Sr<sub>2</sub>CN<sub>2</sub>ClBr (space group Cm) / OFR2 (remark: doubtful) / hole mass (harmonic mean over directions): 1.835 m_e
Sr<sub>2</sub>Sc<sub>2</sub>O<sub>5</sub> (space group C2/m) / DFT-r2SCAN (remark: doubtful) / hole mass (harmonic mean over directions): 1.547 m_e
Al<sub>5</sub>P<sub>3</sub>As<sub>2</sub> (space group Imm2) / DFT (LDA) / hole mass (harmonic mean over directions): 0.407 m_e
CoSbTe (space group P2<sub>1</sub>3) / DFT-PBEsol (remark: doubtful: the gap is so narrow that the bands may be inverted) / hole mass (harmonic mean over directions): 0.319 m_e
Te<sub>5</sub>Se<sub>3</sub>O<sub>16</sub> (space group Pm) / rVV10 (remark: doubtful) / hole mass (harmonic mean over directions): 1.343 m_e
Sc2InAl3N6 (space group P-3m1) / WC / hole mass (harmonic mean over directions): 0.637 m_e
CsKRb<sub>2</sub>Mg<sub>4</sub>As<sub>4</sub> (space group I4mm) / DFT-PBEsol / hole mass (harmonic mean over directions): 0.617 m_e / shear modulus (Hill average): 17.01 GPa / Young's modulus (Hill average): 41.40 GPa / elastic constant C11: 63.80 GPa / elastic constant C12: 8.31 GPa
In<sub>2</sub>AlGaTe<sub>4</sub> (space group P1) / DFT-r2SCAN / hole mass (harmonic mean over directions): 0.349 m_e / shear modulus (Hill average): 11.05 GPa / Young's modulus (Hill average): 27.02 GPa / Poisson's ratio (Hill average): 0.223 / longitudinal speed of sound in a polycrystal: 2.414 km/s
Mg<sub>2</sub>HgZn<sub>5</sub>S<sub>8</sub> (space group P3m1) / PBEsol+D3(BJ) / hole mass (harmonic mean over directions): 0.523 m_e
CsMg4As3 (space group P4/mmm) / DFT-r2SCAN / hole mass (harmonic mean over directions): 1.023 m_e / shear modulus (Hill average): 20.28 GPa / Young's modulus (Hill average): 49.66 GPa / elastic constant C11: 84.48 GPa / elastic constant C12: 13.68 GPa
Al<sub>5</sub>P<sub>4</sub>As (space group Imm2) / DFT-PBEsol / hole mass (harmonic mean over directions): 0.437 m_e / shear modulus (Hill average): 44.50 GPa / Young's modulus (Hill average): 113.4 GPa / Poisson's ratio (Hill average): 0.275 / Vickers hardness (empirical estimate): 6.720 GPa
RbTaSI3Cl (space group P1) / DFT-PBEsol (remark: doubtful) / hole mass (harmonic mean over directions): 1.370 m_e